DFT results

crystal & space group & system & observed & functional & remark & result \\
\hline
Ag4Cu3 & I4/mmm & - & - & PBEsol & - & formation energy 0.04 eV atom⁻¹ \\
(11-20) NiPt$_{2}$Ru$_{3}$ surface & P3m1 & 4.1 Å film & - & r2SCAN & - & N(E) within ~0.2 eV of E$_{F}$ 1.167 states/eV per atom; spin polarization near the Fermi level -6.88 %; maximum atom-resolved spin moment 1.073 μB \\
HfPtSe2Te2 & Cm & sheet, 1 layer & - & HSE06+D3(BJ) & doubtful: it includes the strain energy of another functional's geometry & formation energy -0.63 eV atom⁻¹ \\
(010) AlNbHf$_{2}$ surface & Cmcm & 9.9 Å film & - & HSE06 & - & N(E) within ~0.2 eV of E$_{F}$ 0.916 states/eV per atom \\
Sc$_{5}$CSe$_{4}$ & I4/m & I$_{\mathrm{Se}}$ center, 1 in 12 & - & r2SCAN & - & N(E) within ~0.4 eV of E$_{F}$ 0.489 states/eV per atom \\
SrCa3Au4 & P4/mmm & neutral H interstitial, 32-atom cell, from the pure elements & - & r2SCAN & - & E$_{f}$ -0.14 eV \\
WO$_{3}$ & P-42$_{1}$m & Au$_{\mathrm{W}}$ center, 1 in 8 & undoped WO3 (phase not stated): band gap 2.7 eV (indirect, approximate) & DD-r2SCANH & doubtful & calculated maximum gap around the Fermi energy 1.407 eV; total magnetic moment per cell 0.500 μB; maximum atom-resolved spin moment 0.104 μB \\
Ba$_{2}$CPNBr$_{2}$ & Cm & - & - & PBEsol & - & formation energy -1.32 eV atom⁻¹ \\